DFT results

| Compound | Case | Method | Remark | L6-to-adatom-site segregation energy, negative if favourable [eV] | Segregation energy from the 6th to the 2nd atomic layer, negative if favorable [eV] | ΔE_seg (L6 → L4), <0 favourable [eV] |
|---|---|---|---|---|---|---|
| clean AlN(000-1)-2×2 with Al adatoms | neutral B atom on Al's site, 1.00 nm² cell | RPBE//r2SCAN+rVV10 | r2SCAN+rVV10 missed its lab check | -1.41 | -0.80 | -0.12 |